formula & symmetry & system & theory & remark & result \\
\hline
Ir8Te5S7 & P1 & -1.2% biaxial strain in the (001) plane & PBEsol & - & reflectivity at 589 nm 49.50 %; refractive index at 589 nm 4.291; extinction coefficient κ (λ = 589 nm) 2.448; refractive index at 193 nm 1.841; extinction coefficient κ (λ = 193 nm) 2.109 \\
hexagonal niobium monosulfide & P-6m2, no. 187 & (10-10) plane strained biaxially by +2% & HSE06 & - & average DOS within approximately ±0.2 eV of the Fermi level 0.528 states/eV per atom; mean Fermi velocity ⟨v$_F$⟩ 6.784 10⁵ m/s; E$_{strain}$ 14.27 meV/atom; avg. in-plane stress (+ = tension) 7.426 GPa \\
monoclinic Cd$_2$Hg$_3$S$_2$Se$_3$ & Cm, no. 8 & - & LDA & doubtful: it includes the strain energy of another functional's geometry & formation energy per atom -0.39 eV per atom \\
BeHgZn2Se4 & R3m & +1% uniaxial strain parallel to [0001] & PBEsol & doubtful: the gap is so narrow that the bands may be inverted & hole effective mass (harmonic mean over directions) 0.165 mₑ \\
tetragonal Mg$_2$Ti$_2$Ir$_2$InAl & P-4m2, no. 115 & (001) plane strained biaxially by -1% & MVS & doubtful & m$_e$* 0.98 mₑ \\
hexagonal Ga$_6$IrTeSe & P-6, no. 174 & - & LDA & - & calculated band gap 0.00 eV \\
rhombohedral Ga$_4$AlInN$_6$ & R3, no. 146 & - & r²SCAN+rVV10 & - & hole effective mass (harmonic mean over directions) 0.466 mₑ \\
rhombohedral carbon disulfide & R-3c, no. 167 & at a pressure of 1 GPa & PBEsol+D3(BJ) & - & calculated band gap 2.89 eV \\